Al1 Co1 Cu1 [No. 107]
functional: revTPSS
average volume per atom: 11 Å³ per atom